{"formula": "Ca2RhNbO6", "sg": "P21/c", "xc": "r2SCAN meta-GGA", "Ca phonon band center [cm-1]": 207, "Rh phonon band center [cm-1]": 253, "Nb phonon band center [cm-1]": 254, "O phonon band center [cm-1]": 430}
{"formula": "AuAsO3", "sg": "C2/m", "xc": "r2SCAN meta-GGA", "arithmetic mean of the phonon frequencies [cm-1]": 385, "first-moment Debye temperature [K]": 738, "widest gap in the phonon density of states [cm-1]": 0, "zero-point vibrational energy (ZPVE) [meV per atom]": 71.5, "cV(298 K) [J/(g K)]": 0.285}